Calculated properties

Task: estimate the DFT (r2SCAN) result for Cu₂Ag₈In [C2/m].
Answer: reflectivity at 450 nm 56 %, reflectivity at 550 nm 84 %, reflectivity at 633 nm 93 % and reflectivity at 650 nm 93 %

Task: estimate the DFT (r2SCAN) result for LiErGe [P6̄2m].
Answer: DOS at E_F 0.043 per eV per atom

Task: estimate the r2SCAN+U result for Ba4InPu3O12 [P-1].
Answer: magnetization M 0.15 μB per atom

Q: What does DFT (r2SCAN) give for Pa₂ScB₆C₃ [P6/mmm]?
A: The average Bader charge of Pa is 2.04 e, the average Bader charge of Sc is 1.60 e, the average Bader charge of B is 0.24 e and the average Bader charge of C is -2.38 e.

Task: estimate the r2SCAN with spin–orbit coupling result for SrSb₂S₄ [P2₁/c].
Answer: bandgap (r2SCAN, SOC included) 1.65 eV

Q: What does DFT (r2SCAN) give for Sc₃MgIr₂ [P4/mmm]?
A: The unscreened Drude plasma energy is 3.98 eV, the lowest of the three principal unscreened plasma energies is 3.68 eV, the lowest-energy plasmon is 11.93 eV, the plasmonic figure of merit −ε′/ε″ at 633 nm is 0.22, the solar absorptance α_s (opaque) is 43 % and the light transmittance τ_v of a 10 nm layer is 33 %.

Q: What does r2SCAN+rVV10 give for Cs₂CeSe₂Cl₂ [I4/mmm]?
A: The basal-plane hole effective mass is 0.38 m₀.

Task: estimate the r2SCAN+U result for CsMo₃O₉ [C2/m].
Answer: magnetization M 0.00 μB per atom

Task: estimate the DFT (r2SCAN) result for AgAu₆Al₂ [Amm2].
Answer: shear modulus G 24.5 GPa, Young's modulus 67.8 GPa, Poisson's ratio (μ) 0.38, density 13.6 g/cm³, inverse volume compressibility 94.5 GPa and universal elastic anisotropy index 0.95

Task: estimate the DFT (r2SCAN) result for PdCu₁₂Au₃ [P4/mmm].
Answer: distance between nearest copper atoms 2.59 Å, shortest Pd–Cu distance 2.59 Å and shortest Cu–Au distance 2.64 Å

Task: estimate the r2SCAN+U result for Mn6O11F [Amm2].
Answer: heat of formation -1.90 eV per atom

Task: estimate the r2SCAN+U result for Li6Mn2O7 [P-1].
Answer: effective mass of electrons (23° from the normal to the a–c plane) 5.6 m₀, electron effective mass m_e* at 20° from a 10 m₀ and electron effective mass along a direction 21° from the reciprocal axis c* 22 m₀

Task: estimate the DFT (r2SCAN) result for WMo2 [I4/mmm].
Answer: resistivity × MFP, worst axis 7.85 ×10⁻¹⁶ Ω m²

Task: estimate the hybrid DFT (HSE06) result for TlGeVI₆ [P312].
Answer: computed E_g 0.49 eV

Task: estimate the DFT (r2SCAN) result for BaLaSi [Pnma].
Answer: DOS at E_F 0.52 per eV per atom

Task: estimate the r2SCAN+rVV10 result for CaLa₂Se₄ [I4̄2d].
Answer: elastic tensor component C11 124 GPa, elastic tensor component C12 28.6 GPa, elastic tensor component C13 34.6 GPa, elastic tensor component C33 114 GPa, elastic tensor component C44 27.8 GPa and elastic tensor component C66 27.8 GPa

Q: What does DFT (r2SCAN) give for MoCr₅ [Cmmm]?
A: The DOS at E_F is 0.19 per eV per atom.

Q: What does DFT (r2SCAN) give for Au4SnSb3 [Pm-3m]?
A: The ε′(633 nm) is -28 and the ε_2 at 633 nm is 26.

Q: What does DFT (r2SCAN) give for Ni6ZnAl8 [R-3]?
A: The elastic tensor component C11 is 256 GPa, the elastic tensor component C12 is 94.2 GPa, the elastic tensor component C13 is 71.8 GPa, the elastic tensor component C33 is 307 GPa, the elastic tensor component C44 is 94.9 GPa and the elastic tensor component C14 is 0.0 GPa.

Task: estimate the DFT (r2SCAN) result for K3YSc2S6 [C2/m].
Answer: 3p orbital population per K atom (occupied states) 6.0, barycentre of the filled part of the K 3p band referenced to the valence band edge E_v -13.08 eV, 4d orbital population per Y atom (occupied states) 1.8, 3d orbital population per Sc atom (occupied states) 1.5, 3p orbital population per S atom (occupied states) 5.0 and barycentre of the filled part of the S 3p band referenced to the valence band edge E_v -1.67 eV

Task: estimate the r2SCAN+rVV10 result for Nb₂RhTe₆ [C2/m].
Answer: volume 26.5 Å^3/atom

Q: What does DFT (r2SCAN) give for the 193Ir Mössbauer spectrum of Na3In3IrO8 [R-3m]?
A: The isomer shift at Ir nuclei with respect to a metallic Ir absorber is -0.84 mm/s.

Q: What does DFT (r2SCAN) give for Tm₃Cu₄Sn₄ [C2/m]?
A: The 5d orbital population per Tm atom (occupied states) is 2.2, the DOS-weighted average of E − E_F over occupied Tm 5d states is -2.56 eV, the 3d orbital population per Cu atom (occupied states) is 9.7, the DOS-weighted average of E − E_F over occupied Cu 3d states is -3.30 eV, the 5s orbital population per Sn atom (occupied states) is 1.4 and the DOS-weighted average of E − E_F over occupied Sn 5s states is -8.02 eV.

Q: What does DFT (r2SCAN) give for Ca2Ni4InSb3 [P-4m2]?
A: The magnitude of C_Q(In) is 176 MHz and the highest nuclear quadrupole resonance frequency of indium is 29.3 MHz.